First-principles data

formula & symmetry & system & method & cell volume per atom [Å^3/atom] \\
\hline
Be$_{5}$Cd$_{3}$S$_{4}$Se$_{4}$ & P3m1, trigonal & at a pressure of 12 GPa & HSE06 & 17.1 \\
sodium metaaluminate & P6$_{3}$/mmc, hexagonal & - & HSE06 & 11.1 \\